Q: What does r2SCAN+rVV10 with HSE06 band edges give for a F-for-Se substitution (F_{Se}) in rhombohedral Ga₇Se₁₀ (R32, rhombohedral) (site 9d at 0.59 0 0) (remark: further charges may be stable)?
A: The (+/-) CTL above the VBM is 1.38 eV and the (+/-) CTL below the CBM is 1.17 eV.